Within r²SCAN+rVV10, a (10-14)-oriented surface of β1-Mg$_3$In is found to have a surface formation energy of 0.80 J/m^2.